First-principles data

A N–Ti defect pair (N_O–Ti_Mg) in MgO (charge 0, spin 1/2, about C4v symmetry, nucleus: N with 1 Ti at 1.89 Å and 5 Mg at 2.12 to 2.16 Å, part of the defect, 1.89 Å from the atom with the most spin) was studied in DD-PBE0 on HSE06 geometries, where its isotropic ¹⁴N hyperfine coupling a equals -3.75 MHz, its axial ¹⁴N hyperfine coupling b (A∥ = a + 2b) equals 0.58 MHz, its quadrupole coupling eQVzz/h of ¹⁴N equals -0.91 MHz and its net spin on the atom (in its Voronoi cell) equals -0.029 electrons. Within LDA, La+Mo co-substituted Hf₀.₅Zr₀.₅O₂ with the tetragonal P42/nmc structure (cation-site fractions: 12.5% La, 6.25% Mo) (stress-free, one quasi-random Hf13Zr13La4Mo2O64 cell) (remark: not checked against measurements; the tetragonal cell is distorted, and is tetragonal only on average) is found to have a mean optical permittivity of 5.53. Within r²SCAN, the (111) face of cubic NiGa in Pm3̄m (16.6 Å slab, relaxed in the 1×1 cell, cut between atomic planes 0.83 Å apart, with Ga outermost on one side and Ni on the other, on the side cut with Ni outermost, for the Ga atom 0.29 Å below the outermost atom) is found to have an outward displacement from the bulk site of 0.24 Å, a lateral displacement from the bulk site of 0.00 Å, a Bader charge of 0.26 e and a shortest Ga-Ni distance of 2.367 Å. A Pt substitutional (Pt_Ge) in Ge (at the measured lattice, charge -1, spin 1/2, about Cs symmetry, nucleus: Ge with 1 Pt at 2.39 Å and 3 Ge at 2.44 to 2.49 Å, 2.39 Å from the atom with the most spin, mean of 2 alike) was studied in DD-PBE0 on HSE06 geometries (remark: sensitive to the k-mesh; rough, as it's sensitive to the k-mesh; the isotropic part lacks core polarization), where its isotropic ⁷³Ge hyperfine coupling a equals -48.5 MHz and its axial ⁷³Ge hyperfine coupling b (A∥ = a + 2b) equals -4.57 MHz. S/Ag(111) with 3.5 S atoms nm⁻² adsorbed on the originally clean surface (0.86 nm² cell) was studied in r²SCAN+rVV10 (remark: from a provisional projection), where its mean S-Ag ICOHP (added S bonded to 3 Ag, in an fcc hollow) equals -1.99 eV and its mean S-Ag bond order ICOBI (added S bonded to 3 Ag, in an fcc hollow) equals 0.35. Within rev-vdW-DF2, SiH₂I₂ adsorbate on delta-Ni₂Si(100) indexed with b < a < c, Ni termination, precovered with Cl at 5.7 nm⁻² (1.05 nm² cell) (remark: this method missed its lab check on clean surfaces; an adsorbed state may be short-lived; it may split as it lands) is found to have an adsorption energy (negative if bound) of -1.44 eV. Within rev-vdW-DF2 with HSE06 band edges, Si on Bi's site in Aurivillius-phase SrBi2Ta2O9 in Cmc21 (with the pure elements as reservoirs) (remark: not checked against measurements) is found to have a formation energy with Fermi level in mid gap of -2.88 eV and a most stable charge with Fermi level in mid gap of 1 e. A N–Sn defect pair (N_C–Sn_C) in cubic C in Fd3̄m (in its lowest form at each charge) was studied in HSE, where its transition level above valence band (0/-1) equals 3.83 eV, its pressure coefficient of the transition level's height above the valence band (0/-1) equals 3 meV/GPa and its pressure coefficient of the transition level's depth below the conduction band (0/-1) equals 2 meV/GPa. The reaction Si-N + CH3OH → Si-OCH3 + H-N of one molecule with one Si-N bond in a-SiOCN (11 at.% H, Si₄₀O₄₀N₁₈C₁₀H₁₄ supercell) (at one 1.74 Å bond picked as typical, with the attacked Si bonded to 2 O and 2 N, and the leaving N to 3 Si at angles of 107° and 124° to the bond) was studied in rev-vdW-DF2 on r²SCAN+rVV10 geometries (remark: not checked against measurements; the glass is a bond-switching model), where its energy of the molecule beside the bond before it reacts (relative to the free gas and the empty glass) equals -0.71 eV. Within r²SCAN+rVV10 on rescaled PBEsol geometries, the Ru impurity on the (110) surface of cubic W in Im3̄m (unreconstructed, with the step along [1-11], on the vicinal (5 4 -1) surface with terraces 11.6 Å wide, one Ru per 8.2 Å of step, with Ru in place of a top-layer W atom in the terrace's middle) is found to have a magnetic moment of Ru of 0.0 μB. The reaction O-H* + GeCl4 + pyridine → O-GeCl3* + pyridine·HCl (first ligand exchange) on (101) surface of α-cristobalite SiO₂ with 4.9 Q³ silanols per nm² (1.63 nm² cell) was studied in r²SCAN+rVV10, where its zero-point correction to the activation barrier (from the adsorbed state) equals -0.03 eV, its zero-point correction to the transition-state energy (relative to the separated reactants) equals 0.02 eV, its zero-point correction to the co-adsorption energy of both molecules before reaction equals 0.05 eV and its zero-point correction to the reaction energy (from the separated reactants to the separated products) equals -0.06 eV. The band of the Ir-H stretch of IrH bonded to 9 Ir (one mode per cell) at the reacting site before the step Cl* + H* → HCl (earlier: HCl dissociates at a bond to H) on clean Ir(111) (1.0 nm² cell) was studied in rev-vdW-DF2 (remark: not checked against measurements), where its infrared intensity (per cell, field normal to the surface) equals 0.5 km/mol. interstitial O near the a-HfO₂/a-In₃GaZn₂O₈ interface (5.1 Å into the amorphous HfO2 from interface 1, bonded to 2 Hf + 1 O at charge 0, bonded to 3 Hf at charge -2) was studied in HSE (remark: one site in one model; a metastable level; includes a wider rearrangement of the stack; this method missed its lab check), where its transition level above valence band of amorphous In3GaZn2O8 (0/-1) equals 1.36 eV, its transition level below conduction band of amorphous In3GaZn2O8 (0/-1) equals 0.91 eV, its transition level above valence band of amorphous HfO2 (0/-1) equals 1.82 eV, its transition level below conduction band of amorphous HfO2 (0/-1) equals 3.73 eV, its transition level above valence band of amorphous In3GaZn2O8 (-1/-2) equals 0.94 eV and its transition level below conduction band of amorphous In3GaZn2O8 (-1/-2) equals 1.33 eV. the reaction Ti(N(CH3)2)3(Cp)* → Ti(N(CH3)2)2(Cp)* + N(CH3)2* on Si-terminated C54-TiSi2(111) precovered with 8.8 Si per nm² (1.82 nm² cell) was studied in r²SCAN+rVV10//rev-vdW-DF2 (remark: the same calculation in rev-vdW-DF2 missed its lab check on clean surfaces' barriers; the surface itself rearranges; the search may have missed a lower arrangement of the layer), where its activation barrier from the adsorbed reactant equals 0.60 eV, its energy of the transition state relative to the gas-phase reactant equals -1.03 eV and its energy of the transition state less that on the clean surface, both relative to the gas equals -0.47 eV. Ga replacing Si (Ga_Si) in orthorhombic IrSi in Pnma was studied in r²SCAN, where its Bader charge of Ga equals 0.71 e, its magnetic moment of Ga equals 0 μB, its relaxation volume equals 2.1 Å³, its shortest Ga-Ir distance equals 2.53 Å and its shortest Ga-Si distance equals 2.72 Å. an isolated Cr adatom at the B-type step (triangular microfacet) on Al(111) was studied in r²SCAN+rVV10 (remark: the adatom is metastable, as it's lower once it enters or rearranges the surface), where its energy at the step's foot relative to the terrace equals -0.901 eV. Within ωB97M-V//ωB97X-D3(BJ), the reactant complex of the gas-phase protolysis GeCl3OH + H2O → GeCl2(OH)2 + HCl (singlet) (remark: not checked against measurements) is found to have an enthalpy at 298 K relative to the separated reactants of -29.4 kJ/mol. polar orthorhombic (Pca21) Hf₀.₅Zr₀.₅O₂ with Pr on 18.8% of the cation sites and compensating vacancies on 4.69% of the O sites (stress-free, one quasi-random Hf13Zr13Pr6O61 cell, single domain, axis 1 the long one and 3 along the polarization as counted from fluorite) was studied in r²SCAN (remark: not checked against measurements; the polar phase is strongly distorted), where its piezoelectric constant d33 equals -0.1 pm/V, its piezoelectric constant d31 equals -0.1 pm/V, its piezoelectric constant d32 equals -1.8 pm/V, its piezoelectric constant d15 equals 2.2 pm/V, its piezoelectric constant d24 equals 7.6 pm/V and its piezoelectric constant d33,f of a clamped film (along c) equals -0.67 pm/V. Within PBEsol at r²SCAN's lattice, N on O's site in hexagonal La2O3 in P-3m1 (charge +4, at a 4-fold site of O, C1 but nearly Cs symmetry, local vibrational mode: the 3rd highest of 3, mostly of atoms other than the defect's N) (remark: its lab check passed, but had no case like this) is found to have a harmonic wavenumber of 638 cm-1. CH₃CH₂CH₂CH₂ on Si-terminated TiSi(210) (b < c < a setting) was studied in rev-vdW-DF2, where its shortest bond from adsorbate C to surface Si equals 1.98 Å, its shortest bond from adsorbate C to surface Ti equals 2.65 Å, its shortest bond from adsorbate H to surface Ti equals 2.10 Å and its longest C-C bond length within the adsorbate equals 1.54 Å. the reaction 2 Ni(iPr-amd)2(g) + 7 AlI3(g) + 13/2 H2(g) → Ni2Al3(s) + 4 Al(iPr-amd)I2(g) + 13 HI(g) (iPr-amd: N,N'-diisopropylacetamidinate) was studied in rev-vdW-DF2 (remark: this method missed its lab check, putting depositions too far uphill), where its electronic reaction energy equals -1.08 eV, its reaction free energy with each gas at 1 bar (200 °C) equals -2.23 eV, its reaction free energy with each gas at 1 bar (300 °C) equals -2.43 eV and its reaction free energy with each gas at 1 bar (400 °C) equals -2.64 eV. Within GGA-PBEsol, the band of the bend of OH bonded to Ga and In (the 4th highest in wavenumber of 4 such; one mode per cell) at the reacting site before the step O-H* + MoO2Cl2 → O-MoO2Cl* + HCl on a-InGaZnO₄ terminated by OH at an areal density of 6.9 nm⁻² (1.2 nm² cell) (remark: such values missed their lab check in r2SCAN+rVV10; one small patch, and a learned potential made the glass; less sure, as it couples to atoms that were held) is found to have a harmonic wavenumber of 406 cm-1. A neutral Sb atom on N's site in H-precovered GaN(0001) (H on three top atoms in four, 1.05 nm² cell) was studied in r²SCAN+rVV10 (remark: this method missed its lab check; includes a rearrangement of the surface; other bonds change too), where its segregation energy from the sixth atomic layer to the second atomic layer (negative if favourable) equals -5.15 eV. the Ag-containing symmetric tilt CSL boundary Σ13 (431)[1̄11] in fcc-Cu (substituting for Cu, 1.02 solute atoms per nm²) was studied in PBEsol + Landauer transport (remark: the same calculation in r2SCAN missed its lab check on pure metals' clean boundaries; may not be converged), where its specific resistance added to the clean boundary's equals 0.008 fΩ m², its specific resistance equals 0.149 fΩ m², its mean electron reflection probability equals 14.7 % and its Landauer conductance per area equals 0.9873 ×10¹⁵ S/m².